First-principles data

DFT-PBEsol run on Cu2PtIn in I4/mmm finished: product of resistivity and electron mean free path in the ab plane = 8.282 10⁻¹⁶ Ω m², ρ0λ along c = 7.283 10⁻¹⁶ Ω m², ν (Hill average) = 0.380, aggregate compressional wave velocity VP = 4.175 km s⁻¹, vt (polycrystal) = 1.836 km s⁻¹, θD from elastic constants = 253.5 K
DFT-r2SCAN run on Al3 C1 in No. 166 finished: product of resistivity and electron mean free path in the ab plane = 10.07 10⁻¹⁶ Ω m², ρ0λ along c = 14.31 10⁻¹⁶ Ω m²
DFT-PBEsol run on titanium monosilicide in No. 123 finished: product of resistivity and electron mean free path in the ab plane = 9.911 10⁻¹⁶ Ω m², ρ0λ along c = 8.619 10⁻¹⁶ Ω m²
DFT-PBEsol run on Ba1 Ga1 Sn2 Zn1 in No. 119 finished: product of resistivity and electron mean free path in the ab plane = 20.18 10⁻¹⁶ Ω m², ρ0λ along c = 87.99 10⁻¹⁶ Ω m², ν (Hill average) = 0.290, aggregate compressional wave velocity VP = 3.477 km s⁻¹, vt (polycrystal) = 1.891 km s⁻¹, θD from elastic constants = 211.8 K
TM run on Al2 Si1 Zr1 in No. 139 finished: product of resistivity and electron mean free path in the ab plane = 14.06 10⁻¹⁶ Ω m², ρ0λ along c = 10.46 10⁻¹⁶ Ω m²
DFT-r2SCAN run on Cu2 Sb1 Ti1 in No. 123 finished: product of resistivity and electron mean free path in the ab plane = 11.72 10⁻¹⁶ Ω m², ρ0λ along c = 20.52 10⁻¹⁶ Ω m²
DFT-r2SCAN run on Au2 Ni1 Zn1 in No. 119 finished: product of resistivity and electron mean free path in the ab plane = 14.23 10⁻¹⁶ Ω m², ρ0λ along c = 7.136 10⁻¹⁶ Ω m²
DFT-PBEsol run on tantalum diboride in No. 141 finished: product of resistivity and electron mean free path in the ab plane = 5.838 10⁻¹⁶ Ω m², ρ0λ along c = 6.586 10⁻¹⁶ Ω m², ν (Hill average) = 0.224, aggregate compressional wave velocity VP = 7.011 km s⁻¹, vt (polycrystal) = 4.182 km s⁻¹, θD from elastic constants = 662.0 K [measured: TaB2 (P6/mmm): Debye temperature 545 K]
DFT-r2SCAN run on Co2 Ir1 Ti1 in No. 123 finished: product of resistivity and electron mean free path in the ab plane = 8.752 10⁻¹⁶ Ω m², ρ0λ along c = 6.407 10⁻¹⁶ Ω m²
optB88-vdW run on Pd in Fm-3m, -0.8% uniaxial strain along [111] finished: product of resistivity and electron mean free path in the ab plane = 4.519 10⁻¹⁶ Ω m², ρ0λ along c = 4.057 10⁻¹⁶ Ω m², total energy per atom referenced to zero strain = 0.478 meV per atom, tension-positive uniaxial stress = -1.332 GPa
DFT-PBEsol run on Al1 Cu1 Ru1 in No. 164 finished: product of resistivity and electron mean free path in the ab plane = 10.96 10⁻¹⁶ Ω m², ρ0λ along c = 9.614 10⁻¹⁶ Ω m², ν (Hill average) = 0.317, aggregate compressional wave velocity VP = 6.046 km s⁻¹, vt (polycrystal) = 3.127 km s⁻¹, θD from elastic constants = 446.3 K
DFT-PBEsol run on SrY2P in R-3m, on the lattice of CaY2P finished: product of resistivity and electron mean free path in the ab plane = 18.02 10⁻¹⁶ Ω m², ρ0λ along c = 40.33 10⁻¹⁶ Ω m²
DFT-PBEsol run on cobalt monoboride in No. 194 finished: product of resistivity and electron mean free path in the ab plane = 18.27 10⁻¹⁶ Ω m², ρ0λ along c = 10.15 10⁻¹⁶ Ω m²
DFT-PBEsol run on ordered NiGa₀.₅Al₀.₅ in No. 123 finished: product of resistivity and electron mean free path in the ab plane = 7.118 10⁻¹⁶ Ω m², ρ0λ along c = 7.589 10⁻¹⁶ Ω m², ΔE (vs. Fm3̄m phase) = 0.42 meV per atom
DFT-r2SCAN run on Mg1 Si2 in No. 166 finished: product of resistivity and electron mean free path in the ab plane = 24.78 10⁻¹⁶ Ω m², ρ0λ along c = 12.70 10⁻¹⁶ Ω m²
DFT-r2SCAN run on TaS in I41md finished: product of resistivity and electron mean free path in the ab plane = 9.132 10⁻¹⁶ Ω m², ρ0λ along c = 18.06 10⁻¹⁶ Ω m²
DFT-PBEsol run on LiAg in R-3m finished: product of resistivity and electron mean free path in the ab plane = 8.018 10⁻¹⁶ Ω m², ρ0λ along c = 11.12 10⁻¹⁶ Ω m²
DFT-PBEsol run on As2 Ba1 Hf2 in No. 139 finished: product of resistivity and electron mean free path in the ab plane = 13.24 10⁻¹⁶ Ω m², ρ0λ along c = 17.37 10⁻¹⁶ Ω m², ν (Hill average) = 0.266, aggregate compressional wave velocity VP = 3.419 km s⁻¹, vt (polycrystal) = 1.932 km s⁻¹, θD from elastic constants = 219.5 K
DFT-PBEsol run on Ag1 Au2 Ba1 Ga1 in No. 119 finished: product of resistivity and electron mean free path in the ab plane = 13.21 10⁻¹⁶ Ω m², ρ0λ along c = 24.70 10⁻¹⁶ Ω m², ν (Hill average) = 0.419, aggregate compressional wave velocity VP = 2.924 km s⁻¹, vt (polycrystal) = 1.094 km s⁻¹, θD from elastic constants = 129.9 K
DFT-PBEsol run on Ca1 Hf1 P1 in No. 129 finished: product of resistivity and electron mean free path in the ab plane = 17.49 10⁻¹⁶ Ω m², ρ0λ along c = 212.8 10⁻¹⁶ Ω m², ν (Hill average) = 0.244, aggregate compressional wave velocity VP = 4.709 km s⁻¹, vt (polycrystal) = 2.740 km s⁻¹, θD from elastic constants = 327.8 K
DFT-PBEsol run on Ag1 Zn1 in No. 141 finished: product of resistivity and electron mean free path in the ab plane = 8.869 10⁻¹⁶ Ω m², ρ0λ along c = 18.48 10⁻¹⁶ Ω m²
DFT-PBEsol run on Al1 Cu1 Mo2 in No. 123 finished: product of resistivity and electron mean free path in the ab plane = 8.049 10⁻¹⁶ Ω m², ρ0λ along c = 12.79 10⁻¹⁶ Ω m²
DFT-r2SCAN run on CaF2-type PtGa₂, +1% uniaxial deformation along [001] finished: product of resistivity and electron mean free path in the ab plane = 8.254 10⁻¹⁶ Ω m², ρ0λ along c = 7.810 10⁻¹⁶ Ω m², total energy per atom referenced to zero strain = 0.173 meV per atom, tension-positive uniaxial stress = 0.366 GPa
DFT-r2SCAN run on Mo in Im-3m, +1.5% uniaxial strain along [001] finished: product of resistivity and electron mean free path in the ab plane = 6.272 10⁻¹⁶ Ω m², ρ0λ along c = 6.292 10⁻¹⁶ Ω m², total energy per atom referenced to zero strain = 4.436 meV per atom, tension-positive uniaxial stress = 6.024 GPa